DFT results

formula	space group	system	functional	remark	result
SiFI* → SiI* + F* on the Si-terminated CoSi2(111) surface	-	-	r²SCAN+rVV10//rev-vdW-DF2	not checked against measurements	reaction energy with each species adsorbed separately -0.03 eV
melt-quenched amorphous InGaZnO4 (quench rate 3 K/ps)	-	O atom (bonded to 1 Ga and 3 Zn; 3.89 Å from the defect) at an O vacancy (charge +2; the missing O was bonded to 2 In and 1 Zn; nearest metals In at 2.2 Å, Zn at 2.5 Å, Ga at 2.9 Å, In at 3.4 Å and Zn at 3.5 Å)	DFT (r2SCAN)	such values missed their lab check; a learned potential made the glass	¹⁷O NMR quadrupolar coupling parameter C_Q -3.40 MHz; electric field gradient asymmetry parameter 0.84
ruthenium	P63/mmc, hexagonal	point defect H_i, H absorbed from H2 gas into its preferred site, coordinated to 6 Ru	PBEsol on rescaled r²SCAN geometries	-	solution energy E_sol excluding zero-point energy 0.10 eV; ZPE-corrected solution energy (ZPE from r2SCAN) 0.15 eV
methylated a-SiO2 slab modeling SiOCH, bearing 2.8 Si-CH3 groups and 1.4 OH groups per nm²	-	reaction O-H* + Ru(dmbd)(CO)3 → O-Ru(CO)3(dmbd·H)* (Ru(dmbd)(CO)3 = tricarbonyl(2,3-dimethylbutadiene)ruthenium), 1.45 nm² of surface per supercell	rev-vdW-DF2//r²SCAN+rVV10	r2SCAN+rVV10 missed its lab check on barriers; a lower path may exist; one patch of a glass that a learned potential made; the slab may have a lower form	activation energy from the adsorbed state 1.19 eV; transition-state energy relative to the separated reactants 0.60 eV